Crystal & Space group & System & Functional & Remark & Result \\
\hline
IMnO₂Sr & Cmcm & - & r²SCAN+U & - & bulk modulus 48 GPa \\
Zn2Al2S5 & P21 & - & DD-RSH-CAM with spin-orbit coupling & - & calculated excess of the least direct gap over the band gap by DD-RSH-CAM 0.00 eV \\
O₁₅Pb₅Ti₄Zr & Cmm2 & - & r²SCAN+rVV10 & - & volume 13.1 Å³ per atom \\
SrZn3Ga & I4mm & - & PBEsol & - & shear modulus 29 GPa; Young's modulus 76 GPa \\
CIr₁₂O₁₂Y₃₆ & P1 & nonmagnetic calculation & r2SCAN & - & density 7.69 g/cm³; cohesive energy 6.17 eV/atom; states at Fermi level 0.561 per eV per atom \\
TaV2C & Cmcm & (130) surface & r2SCAN & - & work function 4.46 eV \\
orthorhombic polyethylene (CH₂) & - & - & r²SCAN+rVV10 & - & shear modulus 18 GPa; Young's modulus 44 GPa \\
Ag₁₈Al₉In₈O₃₆Sc & P3̄m1 & - & r²SCANh & - & volume 12.7 Å³ per atom \\
Ca23CrSn4O32 & P2/m & - & r²SCANh & - & energy of formation -2.92 eV per atom \\
Hf₄N₅Zr & I4/m & - & r2SCAN & - & volume 11.7 Å³ per atom \\
FeGaO₄Zn & Imma & - & r2SCAN & - & energy of formation -1.82 eV per atom \\
B₂K₂O₆Zr & R3̄m & - & r2SCAN & - & net moment 0.00 μB per atom \\
As₄BeSn₂Zn & I4̄ & Zr_Sn center & the study of a defect (r²SCAN, against HSE06's band edges) & - & defect's formation energy in mid-gap, under the growth that favours it 1.40 eV; defect's formation energy in mid-gap on its cheapest site, under the growth that favours it 1.40 eV \\
Pd3PtSe4 & P42/m & - & r2SCAN & - & volume 20.1 Å³ per atom \\
HfO₃Sn & Pbam & - & HSE06 & - & static permittivity 46.5 \\
CdNaO₂Rb & C2/c & - & r²SCAN+rVV10 & - & bulk modulus 55 GPa \\
Al32PN31 & P-43m & - & r2SCAN & - & calculated band gap 2.86 eV \\
pyrite-type MgSe₂ & Pa3̄ & (100) facet & r2SCAN & on (100), next to Se & barrier to splitting adsorbed H2 in r2SCAN 1.39 eV; barrier to splitting gaseous H2 in r2SCAN 1.298 eV; energy of H2's fragments side by side in r2SCAN 1.08 eV; transition-state energy for splitting H2 in r2SCAN 1.30 eV \\
scheelite-type F₄SrZn & - & (101) facet & r2SCAN & - & surface energy 0.61 J/m² \\
ThCCl & C2/m & - & r²SCAN+D4 & - & volume 21.9 Å³ per atom \\
Sb₂Sr₄Te & I4̄2d & - & HSE06 & - & calculated band gap 2.00 eV \\
Na₂O₂ & P6̄2m & - & r2SCAN & - & calculated least direct gap 2.93 eV \\
O₂₁Si₆Sr₇Zr & R3̄ & - & HSE06 & - & calculated band gap 6.21 eV \\
Cs₂Mo₃O₁₀ & C2/c & - & r2SCAN & - & volume 19.5 Å³ per atom \\
BaCu2Ge & P63/mmc & - & r2SCAN & - & shear modulus 23 GPa; Young's modulus 62 GPa \\
Hf6ON & R-3 & - & r²SCAN+rVV10 & - & volume 17.1 Å³ per atom \\
PdPrZn & P6̄2m & - & r2SCAN & - & density 8.15 g/cm³; energy above competing phases 14 meV/atom; states at Fermi level 0.63 per eV per atom \\
LaScSi₃ & Cmcm & (111) facet & r²SCAN+rVV10 & - & work function 3.73 eV \\
PbSnSe2 & R-3m & - & r²SCAN+rVV10 & - & elongation of the equilibrium shape 1.01; flatness of the equilibrium shape 1; mean surface energy of the equilibrium shape 0.368 J/m²; formation energy of a 5 nm particle -0.467 eV per atom; sphericity of the equilibrium shape 0.95 \\
Zn2AlO2N & Cmc21 & - & r²SCAN+rVV10 & - & shear modulus 65 GPa; Young's modulus 172 GPa \\
BaTm2Te4 & Pnma & K on Ba's site & a hydrogen-like model (on r²SCAN's band mass) & a hydrogen-like estimate; 4f levels left out & defect's acceptor level by HSE06, above the valence-band top 0.03 eV; defect's deepest level by HSE06, from the nearer band edge 0.03 eV \\
C15 Bi₂K & - & (311) facet & r²SCAN+rVV10 & - & work function 3.32 eV \\